First-principles data

V_Si close to the interface between pseudomorphic Ge and Si(001), 0.7 Å on the Si side of interface 1, site with 2 Ge and 2 Si bonded neighbours
functional: hybrid DFT (HSE06)
remark: one site in one model; one charge is only metastable; a nearby site is lower; a lower state of another sort isn't counted; this method missed its lab check
vertical (Franck–Condon) transition level from charge state -1 to -2, above E_V of Ge: 0.30 eV
E(q = -2, geometry of q = -1) − E(q = -2, relaxed geometry): 0.13 eV
vertical (Franck–Condon) transition level from charge state -2 to -1, above E_V of Ge: 0.04 eV
E(q = -1, geometry of q = -2) − E(q = -1, relaxed geometry): 0.13 eV
mass-weighted structural difference between the equilibrium geometries in charge states -1 and -2: 2.9 amu^½ Å

near-interfacial V_Ge center in an Al₂O₃-on-Ge(001) stack, 0.6 Å into the Ge from interface 1, the upper (001) face of Ge against Al2O3, at a site bonded to 2 Ge + 2 O
functional: hybrid DFT (HSE06)
remark: one site in one model; one charge is only metastable; the defect moves or rebonds away from this site; includes a wider rearrangement of the stack; its rebonding leaves an atom further out short of a bond; not converged with the cell's size; this method missed its lab check; includes rebonding
vertical (Franck–Condon) transition level from charge state -3 to -2, above E_V of Ge: 0.77 eV
mass-weighted structural difference between the equilibrium geometries in charge states -2 and -3: 9.2 amu^½ Å

near-interfacial V_Ge center in a GeO₂-on-Ge(001) stack, 7.9 Å on the Ge side of interface 1, site bonded to 4 Ge atoms
functional: hybrid DFT (HSE06)
remark: one site in one model; not converged with the cell's size; this method missed its lab check
vertical (Franck–Condon) transition level from charge state -1 to -2, above E_V of Ge: 0.36 eV
E(q = -2, geometry of q = -1) − E(q = -2, relaxed geometry): 0.19 eV
vertical (Franck–Condon) transition level from charge state -2 to -1, above E_V of Ge: 0.02 eV
E(q = -1, geometry of q = -2) − E(q = -1, relaxed geometry): 0.16 eV
mass-weighted structural difference between the equilibrium geometries in charge states -1 and -2: 4.8 amu^½ Å